DFT results

crystal & space group & system & method & remark & result \\
\hline
Ag2PdSn & P21/m & - & PBEsol & - & shortest interatomic distance 2.757 Å \\
Sn$_3$Ge$_5$S$_3$Se$_5$ & Pm & two-dimensional (2D) nanosheet, 2 layers & r²SCAN & doubtful & ionization potential 4.84 eV \\
InGa$_4$As$_5$ & Cm & - & vdW-DF-cx & - & calculated electronic gap between occupied and empty levels 0.000 eV \\
NiPdAl$_4$O$_8$ & F-43m & - & revPBE & doubtful: it includes the strain energy of another functional's geometry & ΔH$_f$ -1.91 eV/atom \\